Computed values

According to PBE+D3, GeSi4C7 in P-6 (+0.75% [11-20]/[1-100] shear strain) (remark: doubtful: the gap is so narrow that the bands may be inverted) has a conduction-band effective mass of 0.06 m₀.

At the DFT (PBE) level, Ca5ZnO6 in P-6m2 (ε_biax = +3% in the (0001) plane) shows a conduction-band effective mass of 0.48 m₀.

According to mBJ, H2ZnSO5 in P-1 (remark: doubtful: the differences between the cells may be largely numerical noise or rounding) has a conduction-band effective mass of 0.57 m₀.

At the DFT (PBE) level, Pb3Zn2SeTe4 in C2/m shows a conduction-band effective mass of 0.28 m₀.